Calculated properties

## amorphous oxide with a metal composition of In:Ga:Zn = 1:3:6, O atom (neighbours Ga at 1.83 Å (which has 4 O), Zn at 1.85 Å (3 O), Zn at 2.01 Å (4 O); 2.59 Å from the defect) at an O vacancy (charge 0; the missing O was bonded to 2 Ga and 1 Zn; nearest metals Ga at 1.5 Å, Ga at 1.6 Å, Zn at 2.4 Å, Ga at 3.3 Å and Zn at 3.5 Å)
r2SCAN ΔSCF results
remark: not checked against measurements; a learned potential made the glass
XPS chemical shift ΔE_b of the O 1s level relative to its mean in the defect-free film: 0.02 eV

## AlN (P63mc), ordered Sn-for-Al substitution (1 per 8 Al sites), wurtzite structure, neutral Al7SnN8 cell of symmetry Cm, in tension along [0001], other stresses relaxed
DFT (r2SCAN) results
remark: the cell distorts with no load, and only one orientation of that was followed
elastic strain energy per atom under a tensile strain of 1%: 1.1 meV per atom
elastic strain energy per atom under a tensile strain of 2.5%: 6.6 meV per atom
elastic strain energy per atom under a tensile strain of 5%: 26.3 meV per atom
elastic strain energy per atom under a tensile strain of 7.5%: 58.2 meV per atom
elastic strain energy per atom under a tensile strain of 10%: 100.4 meV per atom
elastic strain energy per atom under a tensile strain of 11.2%: 124.3 meV per atom

## clean W(110) surface, surface W atom (bonded to 10 W, and to Ta of the adsorbate; 0.1 Å below the adsorbate-free surface's top heavy atom) beside intact adsorbed TaCl5, coverage 0.88 per nm²
r2SCAN ΔSCF on r2SCAN+rVV10 geometries results
remark: its lab check passed, but had no case like this; partly dissociated, with a bond stretched by over 18%; at best metastable, as a reacted form is lower
binding energy of the W 4f7/2 photoemission line (zero at the Fermi level, calibrated using one measured line): 30.76 eV
W 4f7/2 CLS relative to the substrate component: -0.63 eV
initial-state component of the W 4f7/2 binding energy shift with respect to the substrate line: -0.58 eV
relaxation contribution to the W 4f7/2 chemical shift with respect to the substrate peak: -0.05 eV

## V_In near the interface of Al2O3 with cation-terminated In0.5Ga0.5As(001), 6.4 Å into the In0.5Ga0.5As from interface 2, the lower cation-terminated (001) face of In0.5Ga0.5As against Al2O3, at a site bonded to 4 As
hybrid DFT (HSE06) results
remark: one site in one model; the defect moves or rebonds away from this site; this method missed its lab check
isotropic hyperfine coupling constant A_iso of the 115In nucleus with the most spin density, charge state +2: 2089.2 MHz

## m-O2Zr, complex formed by a La substitutional on Zr and a F substitutional on O, charge +1, spin 1/2, on the O site with 3 Zr at a mean 2.09 Å, about C1 symmetry, nucleus: La with 6 O at 2.29 to 2.44 Å and 1 F at 2.32 Å, part of the defect, 2.36 Å from the atom with the most spin
hybrid DFT (HSE06) results
remark: a lower, rearranged state exists; the isotropic part lacks core polarization
isotropic hyperfine constant a_iso of ¹³⁹La: 117 MHz
axial component T of the ¹³⁹La A-tensor (A∥ = a_iso + 2T): 38.8 MHz

## Ni2Si (Pnma), antimony impurity atoms dissolved, rich limits set by the pure elements or spontaneous vacancies, ignoring other compounds
optB86b-vdW on r2SCAN geometries results
remark: the same calculation in r2SCAN missed its lab check; this route is in doubt
activation energy for Ni-vacancy-mediated diffusion at equilibrium under Ni-rich conditions, referenced to the most stable site: 5.68 eV
activation energy for Ni-vacancy-mediated diffusion at equilibrium under Si-rich conditions, referenced to the most stable site: 2.46 eV

## isolated Se atom on unsupported graphene with a DV defect
rev-vdW-DF2 on r2SCAN+rVV10 geometries results
remark: barely checked against measurements
energy released on binding the free atom at its most stable site: 4.45 eV

## single N atom on free-standing monolayer 1H-MoS2 with O substituting one S in the top layer, where it lands from above
rev-vdW-DF2 on r2SCAN+rVV10 geometries results
total magnetization: 1 μB

## H/Si0.5Ge0.5(100)-(2×1) at a coverage of one H on each dimer atom, etch step (*Ge)(*Si)(*SiH)GeF + HF(g) → (*Ge)(*Si)GeF2 + *SiH2 (HF breaking the Ge-Si dimer bond), at the Ge that starts bonded to F at 1.77, Si at 2.40, Si at 2.46 and Ge at 2.44 Å, whose 2.46 Å bond breaks, 1.22 nm² cell
transition-state theory on rev-vdW-DF2//r2SCAN+rVV10 results
remark: r2SCAN+rVV10 missed its lab check on barriers; one random arrangement of the alloy
log10 of the reaction rate per free site in s⁻¹ from the gas phase at 1 Torr and 25 °C: -12.8
log10 of the reaction rate per free site in s⁻¹ from the gas phase at 1 Torr and 250 °C: -5.9
log10 of the reaction rate per free site in s⁻¹ from the gas phase at 1 Torr and 600 °C: -2.2
log10 k (k in s⁻¹, reaction from the adsorbed state, 25 °C): -11.2
log10 k (k in s⁻¹, reaction from the adsorbed state, 250 °C): -0.9
log10 k (k in s⁻¹, reaction from the adsorbed state, 600 °C): 4.5

## CCHCH2CCCHCHC adsorbed on Rh(211) precovered with 5.6 O per nm², 1.07 nm² cell
RPBE//rev-vdW-DF2 results
remark: the same calculation in rev-vdW-DF2 missed its lab check on clean surfaces; the surface itself rearranges; the layer rearranges into a higher form than its reference, and a lower one may exist; the search may have missed a lower arrangement of the layer
formation energy w.r.t. CH4(g) + H2(g): 11.94 eV
coverage-induced change in adsorption energy from the clean surface (positive if weaker): 1.52 eV

## SiHF2(ads) → SiHF(ads) + F(ads) on the Ir(100) surface
RPBE//rev-vdW-DF2 results
remark: only an estimate, as no saddle converged; further bonds break past the saddle
activation barrier relative to the adsorbed reactant: 0.87 eV

## bond scission in SiH4* giving SiH3* + H* on Si-terminated tetragonal WSi2(112) after adsorption of an additional 14.5 Si atoms nm⁻², 1.24 nm² cell
harmonic transition-state theory on r2SCAN+rVV10//rev-vdW-DF2 results
remark: the same calculation in rev-vdW-DF2 missed its lab check on clean surfaces' barriers; the surface itself rearranges; the layer rearranges into a lower form than its reference; the search may have missed a lower arrangement of the layer
log10 of the reactive sticking coefficient at 300 °C: -2.0

## H loss from cyclo[CH(CH2CH3)CH2CH2CH2CH2]* to the surface, giving cyclo[C(CH2CH3)CH2CH2CH2CH2]* + H*, on Al/Ru-terminated RuAl(110)
RPBE//rev-vdW-DF2 results
remark: the reactant is unbound in this method, so this means little
activation barrier relative to the adsorbed reactant: 1.24 eV

## amorphous InZnO_x (In/Zn = 2/1), O atom (neighbours Zn at 2.06 Å (which has 4 O), In at 2.17 Å (5 O), In at 2.18 Å (6 O), In at 2.18 Å (5 O); 3.25 Å from the defect) at an O vacancy (charge 0; the missing O was bonded to 3 In and 1 Zn; nearest metals In at 1.6 Å, Zn at 1.8 Å, In at 2.0 Å, In at 2.9 Å and In at 3.7 Å)
r2SCAN with half a core hole results
remark: such values missed their lab check; a learned potential made the glass; includes a lasting rearrangement of the glass
O K-edge absorption onset shift relative to the same atom without the defect: -0.48 eV
O K-edge absorption centroid shift relative to the same atom without the defect: -0.20 eV

## the aqueous oxidation of the Si-H bond of Si(OSiH3)(SiH3)2-H (a cluster model of silicon's native oxide) by peracetic acid with HF, 3 further explicit waters, etchant at 1 mol/L, its parts already together, multistep oxidation
ωB97M-V/C-PCM//B3LYP-D4 results
remark: this method missed its lab check
Gibbs free energy of the reactant complex relative to the separated reactants at 25 °C: 30.4 kJ mol⁻¹
relative Gibbs free energy of TS1 (Si-O bond forming and 3 H transfers, 25 °C, separated reactants set to zero): 89.7 kJ mol⁻¹
free energy of the adduct intermediate relative to the isolated reactants at 25 °C: 82.8 kJ mol⁻¹
relative Gibbs free energy of transition state 2 vs. separated reactants, H–O bond forming, Si–H and O–O bonds breaking and 3 H transfers, at 25 °C: 120.3 kJ mol⁻¹
G_rel of the product complex (25 °C, reference: infinitely separated reactants): -417.9 kJ mol⁻¹

## RuSi (Pm-3m), Ru vacancy migration, self-diffusion, rich limits set by the pure elements or spontaneous vacancies, ignoring other compounds
optB86b-vdW on r2SCAN geometries results
remark: the same calculation in r2SCAN missed its lab check; sensitive to the numerical settings; diffusion in real samples may be far faster
diffusion activation energy at the equilibrium vacancy concentration under Ru-rich conditions: 5.06 eV
diffusion activation energy at the equilibrium vacancy concentration under Si-rich conditions: 4.46 eV

## boron-doped Si3Ge (P-4m2) containing 1.9×10²⁰ cm⁻³ of substitutional B_Si (0.521% of that sublattice), ordered alloy, periodic array of neutral dopants, site beside 4 Si, at the undoped r2SCAN lattice, site symmetry -42m, no spin-orbit coupling
TASK on r2SCAN geometries results
remark: not checked against measurements; another form is close in energy, and other methods may prefer it
E_V − E_F (undoped host with the same number of holes in jellium): 0.138 eV

## bare Pt(111) surface, ordered monolayer of the phosphonic acid C12H27O3P (R-PO(OH)2 → RPO3H* + ½ H2, R = dodecyl), 5 molecules per nm², 1 per cell
rev-vdW-DF2 results
remark: not checked against measurements
work function Φ of the uncoated substrate: 5.99 eV

## bixbyite In2O3 (Ia-3), Pd substitutional on In, charge 0, spin 1/2, on the In site with 6 O at a mean 2.18 Å, about Ci symmetry, nucleus: In with 6 O at 2.14 to 2.24 Å, 3.35 Å from the atom with the most spin, mean of 2 alike, the lower in axial coupling's size of 2 such
DD-PBE0 on HSE06 geometries results
remark: rough, as it's sensitive to the k-mesh; the isotropic part lacks core polarization
isotropic hyperfine coupling constant a_iso for ¹¹⁵In: -34.7 MHz
¹¹⁵In dipolar hyperfine coupling T (A∥ = A_iso + 2T): 0.78 MHz

## aluminum atom replacing tungsten next to a missing selenium atom in a free-standing 2H-WSe2 monolayer
r2SCAN+rVV10 results
remark: not checked against measurements
formation energy when neutral (from fcc Al, bcc W and solid Se): 4.14 eV

## gaseous InF3(CO)⁻, doublet, in loosely held pieces, anion of: carbonyltrifluoroindium
ωB97X-D3(BJ) results
Hirshfeld charge of the indium atom: 0.37 e
q_Hirshfeld per F atom: -0.45 e
net Hirshfeld spin population at the In site: 0.77
Hirshfeld spin on each F: 0.08

## α-Al2O3, B substitutional on O
DD-RSH-CAM results
B–O nearest-neighbour bond length for charge +5: 1.26 angstrom
B–O nearest-neighbour bond length for charge +4: 1.33 angstrom
off-center displacement of B (charge state +4): 1.63 angstrom

## wet-etch step in which HF in water breaks the Ga-N bond of the GaN cluster model Ga(NH2)2(NH3)-NHGa(NH2)2(NH3), 3 further explicit waters, etchant at 1 mol/L, a path on which the metal first binds the new group
ωB97M-V/SMD//B3LYP-D4 results
remark: this method missed its lab check; the metal has fewer neighbors than in many solids, so may react far more easily than its film; the metal may hold too few waters; ωB97M-V's barriers on metals are below measured ones; forms with a further bridge, which can be much lower, were left out
activation free energy at 25 °C (largest rise from the reactants or any earlier minimum): 59.1 kJ mol⁻¹
log10 of the pseudo-first-order Eyring rate constant per bond in s⁻¹ at 25 °C and 1 mol/L etchant: 2.4

## intermediate in the aqueous cleavage of the Si-H bond of Si(OSiH3)(SiH3)2-H (a cluster model of silicon's native oxide) by F⁻ with NH4⁺, 3 further explicit waters, etchant at 1 mol/L, its parts already together, associative path; at this point: adduct
ωB97M-V/SMD//B3LYP-D4 results
Si-H WBO (bond to leaving group): 0.89
IAO net charge q(Si) of the central atom: 0.74 e
partial charge on the leaving hydrogen from intrinsic atomic orbital analysis: -0.17 e
Wiberg bond order of the new Si–F bond: 0.34